Calculated properties

Calculations on the neutral Mg vacancy (site 3 of 3) in Mg5ZnO6 (Cmmm) (supercell size: 24 atoms, reference: pure elements) with r2SCAN yield a defect formation energy of 8.4 eV. Calculations on a neutral Cd-on-Te antisite defect in hexagonal cadmium(II) telluride (Cd-rich environment, 36 atoms per supercell) with MACE-MPA-0 (machine-learned potential) yield a defect formation energy of 1.4 eV. With r²SCAN+D3(BJ), we obtain for a neutral Sb vacancy (site 1 of 2) in Bi2Sb2STe5 (Cm) (30-atom cell, from the pure elements) (remark: doubtful: it includes the strain energy of another functional's geometry) a defect formation energy of 2.6 eV. Calculations on the neutral N vacancy (site 2 of 4) in HfTi2N3 (P2/m) (supercell size: 24 atoms, reference: pure elements) with SevenNet-l3i5 (machine-learned potential) yield a defect formation energy of 3.5 eV. Calculations on the neutral Ge vacancy (next to 1 Se and 2 Te) in Ge4SSeTe2 (Pm) (supercell size: 32 atoms, reference: pure elements) with PBE (remark: doubtful: it includes the strain energy of another functional's geometry) yield a defect formation energy of 1.1 eV. With PBE, we obtain for the neutral Te vacancy in α-manganese monotelluride (P63/mmc) (Mn-rich environment, 36 atoms per supercell) a defect formation energy of 2.0 eV. With PET-OMAD-S (machine-learned potential), we obtain for the neutral N vacancy in tungsten mononitride (WN) (P63/mmc) (N-rich environment, 32 atoms per supercell) a defect formation energy of 1.1 eV. Calculations on a neutral S vacancy (site 4 of 4) in Pb5Sn2S4Se3 (C2) (28-atom cell, from the pure elements) with PBEsol yield a defect formation energy of 2.2 eV. Calculations on the neutral In vacancy (next to 1 N) in In4NPAs2 (R3m) (supercell size: 32 atoms, reference: pure elements) with PBEsol yield a defect formation energy of 4.0 eV. Calculations on the neutral W vacancy (site 1 of 2) in TaW3Si8 (Fmmm) (supercell size: 24 atoms, reference: pure elements) with PBEsol (remark: doubtful: it includes the strain energy of another functional's geometry) yield a defect formation energy of 4.4 eV. Calculations on the neutral S vacancy in marcasite ferrous disulfide (Fe-rich environment, 24 atoms per supercell) with WC (remark: doubtful: it includes the strain energy of another functional's geometry) yield a defect formation energy of 2.6 eV. With PBEsol, we obtain for the neutral O vacancy (next to 6 Mg) in Mg2ZnO3 (P-3m1) (supercell size: 24 atoms, reference: pure elements) a defect formation energy of 6.7 eV. Calculations on the neutral P vacancy in CaZnPI (R3m) (supercell size: 28 atoms, reference: pure elements) with PBE yield a defect formation energy of 3.6 eV. With r2SCAN, we obtain for the neutral Ti vacancy (next to 2 C and 4 N) in Ti5CN4 (C2/m) (supercell size: 30 atoms, reference: pure elements) a defect formation energy of 4.3 eV. Calculations on neutral interstitial C in BaAl2 (Fd-3m) (Al-rich environment, 24 atoms per supercell) with r²SCAN+D3(BJ) (remark: doubtful: it includes the strain energy of another functional's geometry) yield a defect formation energy of 0.7 eV. With PBEsol, we obtain for neutral interstitial C in Ti3TaSi8 (Cm) (supercell size: 24 atoms, reference: pure elements) a defect formation energy of 2.5 eV. With PBEsol, we obtain for a neutral Lu-on-Ga antisite defect in AuCu3-type LuGa3 (Ga-rich environment, 32 atoms per supercell) (remark: doubtful) a defect formation energy of 2.8 eV. With LAK, we obtain for the neutral Cd vacancy (site 1 of 2) in Cd2TiSnO6 (R3) (supercell size: 40 atoms, reference: pure elements) (remark: doubtful: it includes the strain energy of another functional's geometry) a defect formation energy of 6.2 eV. With PBE+D3(BJ), we obtain for the neutral Na vacancy in sodium iodide (NaI) (Fm-3m) (Na-rich environment, 32 atoms per supercell) a defect formation energy of 3.8 eV. With PET-OMAD-S (machine-learned potential), we obtain for the neutral Mg vacancy in C15 MgZn2 (Fd-3m) (Mg-rich environment, 24 atoms per supercell) a defect formation energy of 1.1 eV. With PET-MAD-S 1.6+D3(BJ) (machine-learned potential), we obtain for the neutral Cu vacancy in chalcopyrite CGSe (I-42d) (supercell size: 32 atoms, reference: pure elements) a defect formation energy of 0.2 eV. With LDA, we obtain for a neutral S-on-Se antisite defect in ordered ZnS0.5Se0.5 (P-4m2) (supercell size: 32 atoms, reference: pure elements) (remark: doubtful: it includes the strain energy of another functional's geometry) a defect formation energy of -0.4 eV. With rSCAN, we obtain for a neutral C interstitial in Zr2CN (P4/mmm) (supercell size: 32 atoms, reference: pure elements) (remark: doubtful: it includes the strain energy of another functional's geometry) a defect formation energy of 4.5 eV. With PBEsol, we obtain for a neutral Ta interstitial in Ta4ZnSiC2 (P-6m2) (32-atom cell, from the pure elements) a defect formation energy of 0.6 eV.